Calculated properties

trigonal TaMoSe2Te2 [P3m1], Sb_Te (site 1 of 4), 1 in 12 by r2SCAN+rVV10 → electronic DOS in a window of about ±0.4 eV centered on the Fermi energy 0.479 states/eV per atom, electron spin polarization in an energy window around EF -10.75 %
orthorhombic Ti5GeSi2 [Ama2], Hf_Ti (site 4 of 5), 1 in 20 by DFT (r2SCAN) → electronic DOS in a window of about ±0.4 eV centered on the Fermi energy 0.638 states/eV per atom
TaMo7 [R-3m] by r2SCAN+SOC → electronic DOS in a window of about ±0.4 eV centered on the Fermi energy 0.488 states/eV per atom
Zr2Ta3C5 [R-3m] by HSE12s → electronic DOS in a window of about ±0.4 eV centered on the Fermi energy 0.225 states/eV per atom
orthorhombic CuFe2Ge2 [Pmma], neutral Fe_Ge (6-fold site), 30-atom cell by DFT-PBEsol (remark: doubtful) → electronic DOS in a window of about ±0.4 eV centered on the Fermi energy 0.785 states/eV per atom, electron spin polarization in an energy window around EF -10.32 %, net spin magnetic moment per cell 5.631 μ_B, maximum local spin moment 2.716 μ_B
cubic Nb6FeRh [Pm-3], Ag_Rh, 1 in 4 by DFT (r2SCAN) (remark: doubtful: the average over energy may be far from the value at the Fermi level itself, and can even change the other way) → electronic DOS in a window of about ±0.4 eV centered on the Fermi energy 0.789 states/eV per atom
Hf2WSi3C6 [P3m1], neutral C-on-Si antisite (site 2 of 3), 36-atom cell by WC → electronic DOS in a window of about ±0.4 eV centered on the Fermi energy 0.221 states/eV per atom
SrCuZn3 [C2/c] by DFT-PBEsol → electronic DOS in a window of about ±0.4 eV centered on the Fermi energy 0.524 states/eV per atom